Calculated properties

Formula & Space group & Theory & Total magnetic moment per atom [μ_B/atom] \\
\hline
Sr$_{3}$Cu$_{2}$FeO$_{9}$ & P$\bar{3}$m1 & r2SCAN & 0.00 \\